MnPt7 (Fm-3m, No. 225); r²SCAN; elongation of the equilibrium morphology: 1; equilibrium morphology flatness: 1; area fraction of the dominant facet family in the Wulff shape: 65 %; weighted surface energy of the Wulff shape: 1.793 J/m^2; formation energy of a 5 nm nanoparticle: -0.053 eV/atom; sphericity of the Wulff shape: 0.93
Ba4IrO6 (R-3c, No. 167); r²SCAN; elongation of the equilibrium morphology: 1.34; equilibrium morphology flatness: 1; area fraction of the dominant facet family in the Wulff shape: 39 %; weighted surface energy of the Wulff shape: 0.78 J/m^2; formation energy of a 5 nm nanoparticle: -2.274 eV/atom; sphericity of the Wulff shape: 0.933
Ta2CN (P4/mmm); r²SCAN; elongation of the equilibrium morphology: 1.08; equilibrium morphology flatness: 1; weighted surface energy of the Wulff shape: 1.41 J/m^2; formation energy of a 5 nm nanoparticle: -0.703 eV/atom; sphericity of the Wulff shape: 0.81
Pa2SnSb3 (P-4m2, No. 115); r²SCAN; elongation of the equilibrium morphology: 1; equilibrium morphology flatness: 1.406; area fraction of the dominant facet family in the Wulff shape: 49 %; weighted surface energy of the Wulff shape: 0.85 J/m^2; formation energy of a 5 nm nanoparticle: -0.398 eV/atom; sphericity of the Wulff shape: 0.90
Nb5Pt3O (P63/mcm, No. 193); r²SCAN; elongation of the equilibrium morphology: 1; equilibrium morphology flatness: 1.03; area fraction of the dominant facet family in the Wulff shape: 26 %; weighted surface energy of the Wulff shape: 2.351 J/m^2; formation energy of a 5 nm nanoparticle: -0.683 eV/atom; sphericity of the Wulff shape: 0.98
K2ZnTe2 (Ibam, No. 72); r2SCAN+rVV10; elongation of the equilibrium morphology: 1.31; equilibrium morphology flatness: 1.24; area fraction of the dominant facet family in the Wulff shape: 30 %; weighted surface energy of the Wulff shape: 0.30 J/m^2; formation energy of a 5 nm nanoparticle: -0.943 eV/atom; sphericity of the Wulff shape: 0.904
Ca3Ga2Sn3O12 (I41/acd, No. 142); r²SCAN (remark: with most of the surface rearranged); elongation of the equilibrium morphology: 1.1; equilibrium morphology flatness: 1; weighted surface energy of the Wulff shape: 1.49 J/m^2; formation energy of a 5 nm nanoparticle: -2.248 eV/atom
Sc7GeS5 (Cmcm, No. 63); r²SCAN; elongation of the equilibrium morphology: 1.19; equilibrium morphology flatness: 1.04; area fraction of the dominant facet family in the Wulff shape: 57 %; weighted surface energy of the Wulff shape: 0.901 J/m^2; formation energy of a 5 nm nanoparticle: -1.664 eV/atom; sphericity of the Wulff shape: 0.88